| formula | space group | system | method | remark | formation energy [eV] |
|---|---|---|---|---|---|
| HfSi8Ti2W | Pm, no. 6 | neutral V_Ti (site 1 of 2), 24-atom cell, from the pure elements | DFT (LDA) | - | 2.3 |
| TaWMo2N4 | P3m1 | neutral C interstitial, 32-atom cell, from the pure elements | DFT-PBE | doubtful: it includes the strain energy of another functional's geometry | 4.6 |
| Al2InSb3 | P3m1, no. 156 | neutral In_Sb (next to 1 Al and 3 In), 24-atom cell, from the pure elements | DFT-PBEsol | doubtful | 1.2 |
| PbS2Ta | P6_3/mmc, no. 194 | neutral Ta_Pb, 32-atom cell, from the pure elements | PET-MAD-S 1.6 (machine-learned potential) | - | 3.0 |
| CaHf2MgP4 | P4/mmm, no. 123 | neutral Ca_Hf, 64-atom cell, from the pure elements | DFT (LDA) | doubtful: it includes the strain energy of another functional's geometry | 0.4 |
| ordered Sn0.2Si0.3Ge0.5 | Cm, no. 8 | neutral Ge_Si (site 1 of 2), 30-atom cell, from the pure elements | vdW-DF-C09 | doubtful: it includes the strain energy of another functional's geometry | 0.0 |
| Al7P3As2Sb2 | R3m | neutral Sb vacancy (site 1 of 2), 56-atom cell, from the pure elements | DFT-PBEsol | doubtful | 2.5 |
| IrRe3 | I4/mmm, no. 139 | neutral V_Re (site 2 of 2), 32-atom cell, Re-rich | MACE-MPA-0 (machine-learned potential) | - | 3.1 |
| GaAlN2 | P3m1 | neutral Al vacancy (site 2 of 3), 48-atom cell, from the pure elements | DFT-PBE | doubtful | 9.0 |
| ordered Ga0.75Al0.25N | P3m1, no. 156 | neutral V_Ga (site 3 of 3), 32-atom cell, from the pure elements | DFT (LDA) | - | 7.8 |
| ordered Sn0.25Ge0.75 | P6_3mc, no. 186 | neutral V_Ge (next to 3 Ge and 1 Sn), 32-atom cell, Sn-rich | DFT-r2SCAN | doubtful: it includes the strain energy of another functional's geometry | 2.2 |
| CdP2 | Pna21 | neutral P interstitial, 24-atom cell, Cd-rich | PBEsol+D3(BJ) | - | 1.9 |
| C2SiTi | P6_3mc, no. 186 | neutral Si_C (next to 3 Si and 1 Ti), 32-atom cell, from the pure elements | SevenNet-0 (machine-learned potential) | - | 1.7 |
| AuLa2Pt3Si4 | C2, no. 5 | neutral N_i, 30-atom cell, from the pure elements | DFT-r2SCAN | doubtful: it includes the strain energy of another functional's geometry | 0.3 |
| rutile-type IrO2 | - | neutral V_O, 24-atom cell, O-rich | DFT-PBEsol | - | 3.6 |
| ordered Ta0.8Nb0.2N | P-6m2, no. 187 | neutral Nb_Ta (site 2 of 2), 40-atom cell, from the pure elements | MACE-MPA-0 (machine-learned potential) | - | 0.0 |